Formula, System, Functional, Remark, XPS chemical shift of N 1s relative to nitrogen bonded to 2 C and Zr in gaseous cyclopentadienyl tris(dimethylamino)zirconium [eV]
a-SiO2 with OH coverage of 4.1 nm⁻², "N atom (in C11H24N3Zr; bonded to 2 C and Zr; N-C 1.44 to 1.45 Å, N-Zr 2.04 Å) of reacted ZrCp(NMe2)3 (turned into C11H24N3Zr (with H from the slab, on O)), θ = 0.69 nm⁻²", HSE06 ΔSCF on r2SCAN+rVV10 geometries, "not checked against measurements; one small patch, and a learned potential made the glass; the surface is metastable, as it has a lower form; other products may be lower", 0.37